Simulation summary

monoclinic hafnia, Sn substituting for Hf, q = +1, S = 1/2, approximately C1 symmetry by PBEsol on HSE06 geometries -> total spin population on the Hf atoms -0.05 electrons, total spin population on the O atoms 1.05 electrons, total spin population on the Sn atoms 0.00 electrons